compound, case, theory, remark, "log10 of the reverse rate constant in s⁻¹ at 300 °C, per site at unit coverages"
reaction Ru(EtCp)(dmpd)* + O* → Ru(CH3C(CH)CHC(CH2)CH3)(EtCp)* + OH* on Ru(0001), "dmpd: 2,4-dimethylpentadienyl", harmonic transition-state theory on rev-vdW-DF2, this method missed its lab check on barriers, -15.3
"*CHNH₂ → *CNH₂ + *H on t-WSi₂(112) (tetragonal phase, Si-terminated)", -, harmonic transition-state theory on RPBE//rev-vdW-DF2, -, 3.4
"cyclo[CH(SiI₂)CHCHCHCH](ad) → C5H5(ad) + SiI₂(ad) on MoSi₂(112) (tetragonal, Si-terminated, C5H5 = cyclopentadienyl)", -, harmonic transition-state theory on r2SCAN+rVV10//rev-vdW-DF2, the same calculation in rev-vdW-DF2 missed its lab check on barriers; the surface itself rearranges; a pose with a barely broken bond is lower, 7.3
elementary step AlHI* + * → AlH* + I* on Cu(111), -, harmonic transition-state theory on rev-vdW-DF2, this method missed its lab check on barriers, 11.8